Computed values

We ran LAK on r2SCAN geometries on an O atom (bonded to 2 In, 1 Ga and 1 Zn; 2.71 Å from the defect) at an O vacancy (charge 0; the missing O was bonded to 2 In and 1 Ga; nearest metals In at 1.9 Å, In at 1.9 Å, Ga at 3.0 Å, In at 3.1 Å and Ga at 3.5 Å) in glassy InGaZnO₄ (remark: such values missed their lab check; a learned potential made the glass) and found that its nuclear quadrupole coupling constant C_Q of ¹⁷O is 4.61 MHz.